{"formula": "Au2LaF8(001) slab", "sg": "I422, No. 97", "case": "terminated by half a layer of Au over 4 F", "xc": "r²SCAN", "shift of the outer Au atoms toward the vacuum, relative to the slab midplane [angstrom]": -1.19}